DFT results

DFT-r2SCAN predicts that the (11-20) Zr4CSb2As surface [P-3m1] (slab thickness = 5.4 Å) has a workfunction of 4.0 eV.
r2SCAN+SOC predicts that the (110) Pt3Zr2Si4 surface [Cmce] (slab thickness = 5.1 Å) has a workfunction of 4.6 eV.
BLYP predicts that the (100) Zn4Rh2Mg3 surface [C2/m] (slab thickness = 8.3 Å) has a workfunction of 3.0 eV.
DFT-r2SCAN gives the (100) marcasite-type platinum dibismuthide surface (slab thickness = 11.2 Å) a workfunction of 4.4 eV.
DFT-r2SCAN predicts that Cd substituting for Ga (next to 1 Ga and 3 Te) in a sheet of Ga2TeS (1 in 18) (remark: doubtful) has a workfunction of 5.1 eV.
DFT-HSE06 gives the (110) surface of Ta4WMo [P4/mmm] (6.8 Å film) a workfunction of 4.8 eV.
r2SCAN+SOC predicts that the (11-20) surface of La2PTe [R3m] (12.7 Å film) has a workfunction of 2.7 eV.
DFT-PBEsol gives a (110)-oriented film of PdRhScMg (thickness of about 11 Å, with substitution of the outermost Mg by Cd) a workfunction of 4.2 eV.
DFT (LDA) gives the (010) Au5Pd4 surface [Immm] (slab thickness = 8.5 Å) a workfunction of 5.2 eV.
MGGAC gives the (001) surface of In2Al [C2/c] (6.7 Å film) a workfunction of 4.2 eV.
mBEEF predicts that the (010) IrLaCa2 surface [Pnma] (slab thickness = 14.4 Å) has a workfunction of 2.7 eV.
DFT-r2SCAN predicts that the (10-10) D019 Fe3Ge surface [P63/mmc] (slab thickness = 4.4 Å) has a workfunction of 4.7 eV.
MS1 predicts that the (110) Ag7Au4Sb surface [C2/m] (slab thickness = 11.2 Å) has a workfunction of 4.6 eV.
DFT-r2SCAN predicts that the (110) surface of Ti5Co4Cu [P4/mmm] (4.1 Å film) (remark: doubtful) has a workfunction of 4.1 eV.
r2SCAN+D3(BJ)-ATM gives bromine substituting for sulfur (BrS) (site 1 of 3) in a sheet of Pt2Hf2S3Se5 (on 1 of 9 sublattice sites) a workfunction of 5.2 eV.
DFT-PBEsol predicts that the (100) Mn2BaPAs surface [I4mm] (slab thickness = 5.7 Å) has a workfunction of 3.4 eV.
DFT-HSE06 predicts that the (110) surface of Au5Cu4Ge [P4/mmm] (6.6 Å film) has a workfunction of 4.9 eV.
DFT (LDA) gives the (100) NiCaSi3 surface [I4mm] (slab thickness = 8.1 Å) a workfunction of 4.0 eV.
r2SCAN+D3(BJ)-ATM gives the (11-20) surface of Sc2AsS [R-3m] (9.3 Å film) a workfunction of 3.3 eV.
HISS predicts that the (11-20) surface of Pt3Cu4 [R3m] (6.7 Å film) has a workfunction of 4.7 eV.
DFT-r2SCAN gives the (100) surface of YAg2GaAl [P4/nmm] (6.2 Å film) (remark: doubtful) a workfunction of 4.0 eV.
rVV10 gives a nanosheet of AgBrCl [Cm] (4-layer) (remark: doubtful) a workfunction of 6.5 eV.
DFT-r2SCAN gives the (001) Zn2Au2Ti surface [Cmcm] (slab thickness = 8.6 Å) a workfunction of 4.5 eV.
DFT-PBEsol predicts that the (110) BSi2P surface [I-42d] (slab thickness = 12.3 Å) has a workfunction of 4.8 eV.
r2SCAN+SOC gives the (11-20) PtCaP surface [P63/mmc] (slab thickness = 8.0 Å) a workfunction of 3.9 eV.
DFT-HSE06 predicts that the (10-10) SnMn surface [P6/mmm] (slab thickness = 12.3 Å) has a workfunction of 4.3 eV.
DFT-r2SCAN gives a (110)-oriented film of Al5Cu (~9 Å slab cut parallel to {111} of the cubic parent structure, with In occupying the outermost Al sites) a workfunction of 4.1 eV.
DFT-PBEsol gives the (100) surface of TaPd8 [I4/mmm] (8.2 Å film) a workfunction of 4.9 eV.
DFT-HSE06 gives the (0001) surface of Ti3Mo2 [R-3m] (4.6 Å film) a workfunction of 3.6 eV.
SG4 predicts that a (001) film of Pb8Te (about 10 Å thick, with Sn for the outermost Pb) has a workfunction of 4.1 eV.
DFT-PBEsol predicts that the (110) Mo2Nb surface [I4/mmm] (slab thickness = 9.0 Å) has a workfunction of 4.5 eV.
DFT-r2SCAN predicts that the (100) surface of CaAu2GaAl [P4/nmm] (4.3 Å film) has a workfunction of 3.8 eV.